An In atom (neighbours O at 2.12, 2.13, 2.13, 2.16, 2.28 and 2.35 Å; nearest metal Zn at 2.95 Å; 5.66 Å from the defect) at an O vacancy holding one H (charge 0; as H on metal; the missing O was bonded to 1 Ga and 2 Zn; nearest metals Ga at 1.7 Å, Zn at 2.1 Å, In at 2.6 Å, Zn at 3.0 Å and Zn at 3.4 Å) in amorphous InGaZnO4 was studied in r²SCAN (remark: not checked against measurements; a learned potential made the glass; this method's Ga and In couplings were 30 to 70% too small in two measured radicals; the isotropic part lacks core polarization; this form is never the stable one in HSE06), where its ¹¹⁵In isotropic hyperfine coupling constant equals 60.8 MHz, its smallest-magnitude principal value of the ¹¹⁵In hyperfine tensor equals 59.8 MHz, its principal hyperfine parameter Aii of ¹¹⁵In (second largest in magnitude) equals 60.5 MHz and its ¹¹⁵In HFCC (largest-magnitude principal component) equals 62.1 MHz.
B–O bond scission by NH3(aq) in the B(OH)2-OSi(OH)3 cluster model of borosilicate glass (3 further explicit waters, etchant at 1 mol/L, an alternative to the lowest path found, associative path) was studied in ωB97M-V/SMD//B3LYP-D4 (remark: this method missed its lab check), where its Δ‡G at 25 °C (greatest increase from the reactants or any preceding local minimum) equals 99.3 kJ mol⁻¹.